Computed values

At the LAK with a full core hole on r²SCAN geometries level, an O atom (neighbours Ga at 1.95 Å (which has 5 O), Ga at 2.10 Å (5 O), In at 2.14 Å (5 O), In at 2.17 Å (6 O); 2.45 Å from the defect) at an O vacancy (charge 0; the missing O was bonded to 1 In, 2 Ga and 1 Zn; nearest metals Ga at 1.5 Å, Zn at 1.7 Å, Ga at 2.3 Å, In at 2.3 Å and Ga at 3.5 Å) in a-InGaZnO (In:Ga:Zn = 1:4:1) (spectrum broadened by 1 eV, photon energies calibrated using the experimental ZnO peak) (remark: not checked against measurements; a learned potential made the glass) shows a cross section at the 1st of 4 maxima in the O K-edge NEXAFS spectrum of 1.11 Mb, an O K-edge absorption cross section at the 2nd of 4 peaks of 0.62 Mb, an O K-edge XANES intensity at the top of peak 3 of 4 (as a cross section) of 0.75 Mb and an O K-edge absorption cross section at the 4th of 4 peaks of 0.45 Mb. According to LAK with a full core hole on r²SCAN geometries, an O atom (neighbours Ga at 1.84 Å (which has 4 O), Ga at 1.90 Å (4 O), In at 2.14 Å (5 O); 2.1 Å from the defect) at an O vacancy (charge +2; the missing O was bonded to 1 In, 2 Ga and 1 Zn; nearest metals In at 1.9 Å, Ga at 2.2 Å, Zn at 2.2 Å, Ga at 2.3 Å and Zn at 2.9 Å) in a-InGaZnO (In:Ga:Zn = 2:1:1) (spectrum broadened by 1 eV, photon energies calibrated using the experimental ZnO peak) (remark: not checked against measurements; a learned potential made the glass) has a cross section at the 1st of 4 maxima in the O K-edge NEXAFS spectrum of 0.78 Mb, an O K-edge absorption cross section at the 2nd of 4 peaks of 0.87 Mb, an O K-edge XANES intensity at the top of peak 3 of 4 (as a cross section) of 0.97 Mb and an O K-edge absorption cross section at the 4th of 4 peaks of 0.44 Mb. According to LAK with a full core hole on r²SCAN geometries, an O atom (neighbours Zn at 1.99 Å (which has 4 O), In at 2.16 Å (5 O), In at 2.17 Å (6 O), In at 2.46 Å (3 O); 2.4 Å from the defect) at an O vacancy (charge 0; the missing O was bonded to 3 In and 1 Ga; nearest metals In at 1.4 Å, Ga at 2.1 Å, In at 2.3 Å, In at 2.6 Å and Zn at 3.3 Å) in a-InGaZnO (In:Ga:Zn = 3:2:1) (spectrum broadened by 1 eV, photon energies calibrated using the experimental ZnO peak) (remark: not checked against measurements; a learned potential made the glass; it may ionize in a larger cell) has an O K-edge XANES peak cross-section (only peak) of 1.32 Mb. At the r²SCAN with a full core hole level, an O atom (neighbours Zn at 1.89 Å (which has 3 O), Zn at 1.95 Å (4 O), Zn at 1.97 Å (5 O), In at 2.14 Å (5 O); 2.17 Å from the defect) at an O vacancy (charge 0; the missing O was bonded to 1 In and 3 Zn; nearest metals In at 1.7 Å, Zn at 1.8 Å, Zn at 2.1 Å, Zn at 2.5 Å and In at 3.3 Å) in amorphous In-Zn oxide (In:Zn = 1:3) (1 eV broadening, energy scale calibrated to ZnO's measured peak) (remark: not checked against measurements; a learned potential made the glass; it may ionize in a larger cell) shows a cross section at the 1st of 3 maxima in the O K-edge NEXAFS spectrum of 0.79 Mb, an O K-edge absorption cross section at the 2nd of 3 peaks of 0.64 Mb and an O K-edge XANES intensity at the top of peak 3 of 3 (as a cross section) of 0.69 Mb. At the LAK with a full core hole on r²SCAN geometries level, an O atom (neighbours Ga at 1.82 Å (which has 5 O), Ga at 1.94 Å (5 O), In at 2.18 Å (6 O)) in InGaZnO<sub>4</sub> quenched into the amorphous state at 270 K ps⁻¹ (lower-energy rearrangement of defect-free quenched sample 5, with a broadening of 1 eV, photon energies calibrated to the peak measured for ZnO) (remark: not checked against measurements; a learned potential made the glass) shows a cross section at the 1st of 3 maxima in the O K-edge NEXAFS spectrum of 0.97 Mb, an O K-edge absorption cross section at the 2nd of 3 peaks of 0.85 Mb and an O K-edge XANES intensity at the top of peak 3 of 3 (as a cross section) of 0.74 Mb. At the LAK with a full core hole on r²SCAN geometries level, an O atom (neighbours Ga at 1.85 Å (which has 4 O), Ga at 1.86 Å (4 O), Zn at 1.99 Å (4 O)) in amorphous oxide of Ga and Zn in the atomic ratio 2:1 (undefected host, quenched structure no. 8, broadening width 1 eV, energies corrected to reproduce the experimental peak in ZnO) (remark: not checked against measurements; a learned potential made the glass) shows a cross section at the 1st of 2 maxima in the O K-edge NEXAFS spectrum of 1.24 Mb and an O K-edge absorption cross section at the 2nd of 2 peaks of 0.59 Mb. At the r²SCAN with half a core hole level, an O atom (of a hydroxyl; neighbours Ga at 1.88 Å (which has 4 O), In at 2.14 Å (5 O); H at 1.007 Å; 1.01 Å from the defect) at interstitial H (charge +1; as a hydroxyl; nearest metals Ga at 2.4 Å, In at 2.7 Å, In at 2.7 Å, Ga at 3.0 Å and Zn at 3.3 Å) in a-InGaZnO (In:Ga:Zn = 1:3:2) (spectrum broadened by 1 eV, photon energies calibrated using the experimental ZnO peak) (remark: not checked against measurements; a learned potential made the glass) shows an O K-edge XANES peak cross-section (only peak) of 1.48 Mb. At the r²SCAN with a full core hole level, an O atom (neighbours Ga at 1.91 Å (which has 3 O), Zn at 2.11 Å (4 O), In at 2.12 Å (5 O), In at 2.31 Å (6 O); 2.36 Å from the defect) at an O vacancy (charge 0; the missing O was bonded to 1 In, 1 Ga and 1 Zn; nearest metals Ga at 1.4 Å, In at 1.8 Å, Zn at 2.4 Å, Zn at 3.2 Å and Zn at 3.3 Å) in a-InGaZnO (In:Ga:Zn = 1:1:2) (spectrum broadened by 1 eV, photon energies calibrated using the experimental ZnO peak) (remark: not checked against measurements; a learned potential made the glass) shows a cross section at the 1st of 3 maxima in the O K-edge NEXAFS spectrum of 0.77 Mb, an O K-edge absorption cross section at the 2nd of 3 peaks of 1.03 Mb and an O K-edge XANES intensity at the top of peak 3 of 3 (as a cross section) of 0.87 Mb. According to r²SCAN with half a core hole, an O atom (neighbours Ga at 1.89 Å (which has 4 O), Ga at 1.97 Å (4 O), In at 2.20 Å (5 O); 1.97 Å from the defect) at an O vacancy (charge +2; the missing O was bonded to 1 In and 2 Ga; nearest metals Ga at 2.0 Å, In at 2.0 Å, Ga at 3.0 Å, Ga at 3.1 Å and Ga at 3.5 Å) in amorphous In-Ga-Zn oxide (In:Ga:Zn = 2:3:1) (1 eV broadening, energy scale calibrated to ZnO's measured peak) (remark: not checked against measurements; a learned potential made the glass) has a cross section at the 1st of 4 maxima in the O K-edge NEXAFS spectrum of 1.14 Mb, an O K-edge absorption cross section at the 2nd of 4 peaks of 0.90 Mb, an O K-edge XANES intensity at the top of peak 3 of 4 (as a cross section) of 0.70 Mb and an O K-edge absorption cross section at the 4th of 4 peaks of 0.55 Mb. According to r²SCAN with a full core hole, an O atom (neighbours Zn at 2.00 Å (which has 4 O), Zn at 2.11 Å (4 O), In at 2.15 Å (6 O), In at 2.21 Å (5 O)) in amorphous oxide of In and Zn in the atomic ratio 1:5 (undefected host, quenched structure no. 5, broadening width 1 eV, energies corrected to reproduce the experimental peak in ZnO) (remark: not checked against measurements; a learned potential made the glass) has a cross section at the 1st of 3 maxima in the O K-edge NEXAFS spectrum of 0.77 Mb, an O K-edge absorption cross section at the 2nd of 3 peaks of 0.68 Mb and an O K-edge XANES intensity at the top of peak 3 of 3 (as a cross section) of 1.08 Mb. According to LAK with a full core hole on r²SCAN geometries, an O atom (neighbours Ga at 1.89 Å (which has 6 O), In at 2.06 Å (5 O), In at 2.11 Å (5 O)) in amorphous In-Ga oxide (In:Ga = 1:2) (defect-free, quenched sample 3, 1 eV broadening, energy scale calibrated to ZnO's measured peak) (remark: not checked against measurements; a learned potential made the glass) has a cross section at the 1st of 3 maxima in the O K-edge NEXAFS spectrum of 0.91 Mb, an O K-edge absorption cross section at the 2nd of 3 peaks of 0.75 Mb and an O K-edge XANES intensity at the top of peak 3 of 3 (as a cross section) of 0.91 Mb. According to r²SCAN with half a core hole, the mean spectrum of 8 random O atoms in amorphous oxide of Ga and Zn in the atomic ratio 1:5 (undefected host, quenched structure no. 3, broadening width 1 eV, energies corrected to reproduce the experimental peak in ZnO) (remark: not checked against measurements; a learned potential made the glass) has an O K-edge XANES peak cross-section (only peak) of 1.13 Mb.